Compound	Space group	Case	Theory	Remark	Result
Ni-Al compound NiAl	Pm-3m, no. 221	vacancy-mediated Mg diffusion, occupying the Ni lattice site, associated with a missing Ni atom	r²SCAN	this method missed its lab check; an upper bound	activation energy for diffusion with a frozen-in vacancy concentration 2.76 eV
CH3C(C)CH3(ads) → CH3C(C)CH2(ads) + H(ads) on the Ru(0001) surface	-	-	optB88-vdW//rev-vdW-DF2	not checked against measurements	reaction energy with each species adsorbed separately -0.12 eV
quartz (SiO2)	P3221, no. 154	N substituting for O (N_O), overall spin moment 2 μB when the defect charge is +1, 1 μB when it is 0	HSE	-	(+1/0) defect level above the top of the valence band 1.33 eV; (+1/0) defect level below the bottom of the conduction band 6.49 eV
atomic Mo adsorbed on Mo(110) precovered with 23.2 B per nm²	-	1.12 nm² cell	rev-vdW-DF2	-	net adsorbate charge (Bader partitioning of the electron density) 0.77 e; work-function difference between the surface with and without the adsorbate -1.04 eV; ω_max of the adsorbate (harmonic) 276 cm⁻¹
a-HfO2 (6.7 OH/nm²)	-	reaction O-H* + Ru(EtCp)2 → O-Ru(EtCp)* + EtCpH (Ru(EtCp)2 = bis(ethylcyclopentadienyl)ruthenium) at a full inhibitor layer of aniline (bound by aniline + OH* → C6H6N* + H2O; 4.2 per nm²), less one molecule per cell,, 1.19 nm² slab cell, gas phase at 10 Pa	transition-state theory on optB88-vdW//r2SCAN+rVV10	not checked against measurements; one patch of a glass that a learned potential made; with estimated vibrations	activation energy from the local Arrhenius slope for gaseous product desorption at 250 °C 0.82 eV; decadic logarithm of the rate constant for release of the gaseous product from the surface in s⁻¹ at 250 °C 10.8
La substituting for Hf at the 180° domain wall on (010) in ferroelectric orthorhombic (Pca2_1) HfO2	-	with the tetragonal pattern kept and the polar layers in register, at -1% biaxial strain across the polar axis, charge -1, defect at (0, 0, 0) of the non-polar parent's cell, one defect per 53 Å² of wall, wall moving with oxygen staying in its cation tetrahedron	HSE06 on r2SCAN+rVV10 geometries	not checked against measurements; the wall slides freely from some places; uncorrected for its images' field, which can attract the wall	ΔE_barrier for the DW to pass the defect, overall, easier direction 0.435 eV; overall energy barrier for the domain wall to pass the defect, harder direction 0.673 eV
β-Si3N4(0001) with 6.0 × 10¹⁴ cm⁻² OH and 6.0 × 10¹⁴ cm⁻² NH	-	reaction O-H* + Ru(PhEt)(Et-chd) → O-Ru(PhEt)(Et-chd·H)* (Ru(PhEt)(Et-chd) = (1-ethyl-1,4-cyclohexadiene)(ethylbenzene)ruthenium), surface cell area 1.50 nm²	rev-vdW-DF2//r2SCAN+rVV10	r2SCAN+rVV10 missed its lab check on barriers; a lower path may exist; the slab has a lower form	activation barrier from the adsorbed state 1.01 eV; ETS − E(separated reactants) 0.25 eV
bare buckled-dimer Si(100), p(2×2) cell, following fluorine adsorption to 3.4 × 10¹⁴ cm⁻²	-	1.18 nm² supercell	r2SCAN+rVV10	this method missed its lab check on level shifts	E_HOMO of the slab (vs. vacuum level) -5.91 eV; lowest unoccupied state of the slab, referenced to the vacuum level -5.22 eV
low-density amorphous structure of InGaZnO4 at 4.75 grams per cubic centimetre	-	24 Zn atoms, pristine structure from quench run 1	r²SCAN	not checked against measurements; a learned potential made the glass	mean initial-state 1s binding energy of the 4 Zn atoms bound to 3 O minus that of all Zn atoms 0.50 eV; mean initial-state 1s binding energy of the 19 Zn atoms bound to 4 O minus that of all Zn atoms -0.08 eV
gas-phase dissociation SiF2(OEt) → SiF2 + OEt	-	-	ωB97M-V//ωB97X-D3(BJ)	not checked against measurements; a structure keeps a stray imaginary mode	BDE at 0 K 2.60 eV
[Co(HPO4)(H2O)5]+ in water	-	octahedral, singlet, ligand bound by 1 phosphoryl O, protonated at phosphoryl O; ligand, in any protonation state: phosphate	ωB97M-V/SMD//B3LYP-D4 with no outer waters	-	IAO charge on Co 1.50 e; IAO fragment charge of the HPO4 ligand -1.37 e; average IAO charge per water ligand 0.17 e; most positive H atomic charge (IAO) 0.452 e
reaction Ti(N(CH3)2)2(NH2)* → Ti(N(CH3)2)(NH2)* + N(CH3)2* on TiN(100)	-	-	non-spin-polarized r2SCAN+rVV10//rev-vdW-DF2	the same calculation in rev-vdW-DF2 missed its lab check; these minima needn't be the lowest	activation barrier of the forward step, referenced to the local minimum just before the saddle point 1.427 eV; reverse Ea from the product-side minimum next to the TS 0.732 eV
LuSi	Cmcm	Si vacancy	r²SCAN	this method missed its lab check on diffusion in compounds	c-axis migration barrier 0.86 eV; activation enthalpy for diffusion parallel to c, ΔHf + ΔHm, at stoichiometry and 300 °C 2.97 eV
adsorbed HCl on Al3Sc(111) (mixed Al/Sc termination, Cl precoverage 8.6 nm⁻²)	-	supercell area of 1.16 nm²	RPBE//rev-vdW-DF2	the same calculation in rev-vdW-DF2 missed its lab check on clean surfaces; an adsorbed state may be short-lived; it binds differently on the clean surface	ΔΔE_ads vs. clean surface (positive = weaker binding) 0.21 eV
reaction AlH(N(CH3)3)* → Al(N(CH3)3)* + H* on Al-terminated RuAl(100)	-	-	r2SCAN+rVV10//rev-vdW-DF2	the same calculation in rev-vdW-DF2 missed its lab check	energy barrier for the surface reaction from the adsorbed initial state 1.18 eV
clean α-Al2O3(0001) surface	-	ligand transfer O* + BBr3 → O-BBr2* + Br*, which hands Br to a top Al atom (originally bonded to 3 O), 1.37 nm² supercell	HSE06-D3(BJ)//r2SCAN+rVV10	not checked against measurements	activation energy from the adsorbed state 0.15 eV; transition-state energy vs. reactants at infinite separation -0.89 eV; reverse reaction barrier 2.59 eV; overall energy barrier (largest energy rise from any state to any later state) 0.15 eV